DFT results

With r2SCAN+rVV10, we obtain for V2SI2 [I4/mmm, No. 139] a current spin polarization P (maximized over direction) of 0.0 %, a largest altermagnetic band splitting of 0.00 eV, an average altermagnetic spin splitting of 0.000 eV and a stabilization energy of the best altermagnetic state over the best non-altermagnetic state of -4.6 meV per magnetic atom. With r2SCAN+U+rVV10, we obtain for CaFe2O4 [Fd-3m, No. 227] a current spin polarization P (maximized over direction) of 0.0 %, a largest altermagnetic band splitting of 0.00 eV, an average altermagnetic spin splitting of 0.000 eV and a stabilization energy of the best altermagnetic state over the best non-altermagnetic state of -6.3 meV per magnetic atom. Calculations on FeO [C2/c] with r2SCAN+U yield a current spin polarization P (maximized over direction) of 0.0 %, a largest altermagnetic band splitting of 0.00 eV and an average altermagnetic spin splitting of 0.000 eV. Calculations on Rb2Mn3Se4 [Ibam, No. 72] with r2SCAN meta-GGA yield a current spin polarization P (maximized over direction) of 0.0 %, a largest altermagnetic band splitting of 0.00 eV, an average altermagnetic spin splitting of 0.000 eV and a stabilization energy of the best altermagnetic state over the best non-altermagnetic state of -123.2 meV per magnetic atom. Calculations on RbCuFeF6 [P1, No. 1] with r2SCAN+rVV10 yield a current spin polarization P (maximized over direction) of 0.0 %, a largest altermagnetic band splitting of 0.00 eV and an average altermagnetic spin splitting of 0.000 eV. Calculations on quadruple perovskite CaCu3Ti4O12 with r2SCAN meta-GGA yield a current spin polarization P (maximized over direction) of 0.0 %, a largest altermagnetic band splitting of 0.00 eV and an average altermagnetic spin splitting of 0.000 eV. Calculations on trirutile-type NiTa2O6 with r2SCAN+U yield a current spin polarization P (maximized over direction) of 0.0 %, a largest altermagnetic band splitting of 0.00 eV, an average altermagnetic spin splitting of 0.000 eV and a stabilization energy of the best altermagnetic state over the best non-altermagnetic state of -4.0 meV per magnetic atom. Calculations on Sr2CaRuO6 [P21/c, No. 14] with r2SCAN meta-GGA yield a current spin polarization P (maximized over direction) of 0.0 %, a largest altermagnetic band splitting of 0.00 eV, an average altermagnetic spin splitting of 0.000 eV and a stabilization energy of the best altermagnetic state over the best non-altermagnetic state of -31.9 meV per magnetic atom. With r2SCAN+U+rVV10, we obtain for CdI2-type VI2 a current spin polarization P (maximized over direction) of 0.0 %, a largest altermagnetic band splitting of 0.00 eV and an average altermagnetic spin splitting of 0.000 eV. With r2SCAN+rVV10, we obtain for CsNb4Br11 [Pmma, No. 51] a current spin polarization P (maximized over direction) of 0.0 %, a largest altermagnetic band splitting of 0.00 eV and an average altermagnetic spin splitting of 0.000 eV. With r2SCAN+U, we obtain for BaCrF4 [I4/mcm] a current spin polarization P (maximized over direction) of 0.0 %, a largest altermagnetic band splitting of 0.00 eV, an average altermagnetic spin splitting of 0.000 eV and a stabilization energy of the best altermagnetic state over the best non-altermagnetic state of -0.4 meV per magnetic atom. With r2SCAN+rVV10, we obtain for Fe2GeO4 [Fd-3m, No. 227] a current spin polarization P (maximized over direction) of 0.0 %, a largest altermagnetic band splitting of 0.00 eV, an average altermagnetic spin splitting of 0.000 eV and a stabilization energy of the best altermagnetic state over the best non-altermagnetic state of -42.4 meV per magnetic atom. Calculations on Y5Fe2Te2 [Cmcm, No. 63] with r2SCAN meta-GGA yield a current spin polarization P (maximized over direction) of 0.0 %, a largest altermagnetic band splitting of 0.00 eV and an average altermagnetic spin splitting of 0.000 eV. With r2SCAN+U, we obtain for FeF3 [Pm-3m, No. 221] a current spin polarization P (maximized over direction) of 0.0 %, a largest altermagnetic band splitting of 0.00 eV and an average altermagnetic spin splitting of 0.000 eV. Calculations on CrMoBr6 [P42/m, No. 84] with r2SCAN+rVV10 yield a current spin polarization P (maximized over direction) of 0.0 %, a largest altermagnetic band splitting of 0.00 eV, an average altermagnetic spin splitting of 0.000 eV and a stabilization energy of the best altermagnetic state over the best non-altermagnetic state of -0.1 meV per magnetic atom. With r2SCAN+U, we obtain for FeCrO4 [I41md, No. 109] a current spin polarization P (maximized over direction) of 0.0 %, a largest altermagnetic band splitting of 0.00 eV, an average altermagnetic spin splitting of 0.000 eV and a stabilization energy of the best altermagnetic state over the best non-altermagnetic state of -2.1 meV per magnetic atom. Calculations on FeCl2 [Cmc21, No. 36] with r2SCAN+U+rVV10 yield a current spin polarization P (maximized over direction) of 0.0 %, a largest altermagnetic band splitting of 0.00 eV, an average altermagnetic spin splitting of 0.000 eV and a stabilization energy of the best altermagnetic state over the best non-altermagnetic state of -1.9 meV per magnetic atom. With r2SCAN+U+rVV10, we obtain for CsVI3 [P63/mmc, No. 194] a current spin polarization P (maximized over direction) of 0.0 %, a largest altermagnetic band splitting of 0.00 eV, an average altermagnetic spin splitting of 0.000 eV and a stabilization energy of the best altermagnetic state over the best non-altermagnetic state of -1.1 meV per magnetic atom. With r2SCAN meta-GGA, we obtain for Na2CuSiO4 [P42/m, No. 84] a current spin polarization P (maximized over direction) of 0.0 %, a largest altermagnetic band splitting of 0.00 eV, an average altermagnetic spin splitting of 0.000 eV and a stabilization energy of the best altermagnetic state over the best non-altermagnetic state of -4.8 meV per magnetic atom. With r2SCAN+rVV10, we obtain for V2SeS [P-6m2] a current spin polarization P (maximized over direction) of 0.0 %, a largest altermagnetic band splitting of 0.00 eV, an average altermagnetic spin splitting of 0.000 eV and a stabilization energy of the best altermagnetic state over the best non-altermagnetic state of -107.1 meV per magnetic atom. Calculations on VS2I2 [P-1, No. 2] with r2SCAN+rVV10 yield a current spin polarization P (maximized over direction) of 0.0 %, a largest altermagnetic band splitting of 0.00 eV and an average altermagnetic spin splitting of 0.000 eV. Calculations on LiCrO2 [Fd-3m, No. 227] with r2SCAN+U yield a current spin polarization P (maximized over direction) of 0.0 %, a largest altermagnetic band splitting of 0.00 eV, an average altermagnetic spin splitting of 0.000 eV and a stabilization energy of the best altermagnetic state over the best non-altermagnetic state of -2.0 meV per magnetic atom. With r2SCAN+U, we obtain for Fe2VO5 [Cmc21] a current spin polarization P (maximized over direction) of 0.0 %, a largest altermagnetic band splitting of 0.00 eV, an average altermagnetic spin splitting of 0.000 eV and a stabilization energy of the best altermagnetic state over the best non-altermagnetic state of -58.5 meV per magnetic atom. Calculations on MnFeO(PO4) [C2/c] with r2SCAN+U yield a current spin polarization P (maximized over direction) of 0.0 %, a largest altermagnetic band splitting of 0.00 eV, an average altermagnetic spin splitting of 0.000 eV and a stabilization energy of the best altermagnetic state over the best non-altermagnetic state of -4.8 meV per magnetic atom.